Computed values

According to r²SCAN, V_Al⁰ in Hf₂Al (#140) (Al-rich conditions) has a ΔEf of 2.41 eV.
According to r2SCAN+rVV10, V_Mo⁰ in 3R-MoTe₂ (Mo-rich conditions) has a ΔEf of 3.89 eV.